Q: What does r²SCAN+rVV10 give for Au2 Ru1 Se3 in Pm, no. 6?
A: The energy of formation is -0.22 eV per atom.